Simulation summary

compound & case & theory & remark & result \\
\hline
the gas-phase insertion Al(CH3)3 + SiHCl → Al(SiHClCH3)(CH3)2 & - & ωB97X-D3(BJ) & an atom bridges the metal and another atom in the product & reaction entropy at 298 K and 1 bar -164.3 J/(mol K); zero-point contribution to the reaction enthalpy 14.6 kJ/mol \\
the gas-phase protolysis PtCl2(CO)2 + (CH3)2NNH2 → Pt(CH3N(CH3)NH)Cl(CO)2 + HCl & - & ωB97X-D3(BJ) & - & reaction entropy at 298 K and 1 bar -29.7 J/(mol K); zero-point contribution to the reaction enthalpy -12.8 kJ/mol \\
vapor-phase ligand metathesis of NiCl2 with AlI3 giving NiClI and AlClI2 & - & ωB97X-D3(BJ) & - & reaction entropy at 298 K and 1 bar 16.3 J/(mol K); zero-point contribution to the reaction enthalpy 0.4 kJ/mol \\
gas-phase acac/silyl exchange Rh(acac)(cod) + SiHCl3 → Rh(SiCl3)(cod) + Hacac & Hacac: acetylacetone (enol), acac: acetylacetonate, cod: 1,5-cyclooctadiene & ωB97X-D3(BJ) & an atom bridges the metal and another atom in the product & reaction entropy at 298 K and 1 bar 35.9 J/(mol K); zero-point contribution to the reaction enthalpy 2.0 kJ/mol \\
the gas-phase reaction TaMe5 + H2O → TaMe4(OH) + CH4 & - & PBE0-D3(BJ) & not checked against measurements & reaction entropy at 298 K and 1 bar -3 J/(mol K) \\
the gas-phase silylation RuF5 + Si2Cl6 → Ru(SiCl3)F4 + SiCl3F & - & ωB97X-D3(BJ) & a species has a lower, rearranged form & reaction entropy at 298 K and 1 bar 7.7 J/(mol K); zero-point contribution to the reaction enthalpy 0.9 kJ/mol \\
gas-phase conversion of Ta(CH3O)2I3 to Ta(CH3O)3I2 via protonolysis by CH3OH with release of HI & - & ωB97X-D3(BJ) & - & reaction entropy at 298 K and 1 bar -10.2 J/(mol K); zero-point contribution to the reaction enthalpy -11.7 kJ/mol \\
the gas-phase oxidative addition Rh(acac)(CO) + HBr → RhH(acac)Br(CO) & acac: acetylacetonate & ωB97X-D3(BJ) & - & reaction entropy at 298 K and 1 bar -146.6 J/(mol K); zero-point contribution to the reaction enthalpy 9.4 kJ/mol \\
the gas-phase protolysis Cu(P(CH3)3)Cp + HI → Cu(P(CH3)3)I + CpH & - & ωB97X-D3(BJ) & - & reaction entropy at 298 K and 1 bar 15.0 J/(mol K); zero-point contribution to the reaction enthalpy 14.2 kJ/mol \\
gas-phase protolysis Ru(MeCp)2 + HI → Ru(MeCp)I + MeCpH & MeCpH: 1-methylcyclopentadiene & ωB97X-D3(BJ) & - & reaction entropy at 298 K and 1 bar 75.1 J/(mol K); zero-point contribution to the reaction enthalpy 8.1 kJ/mol \\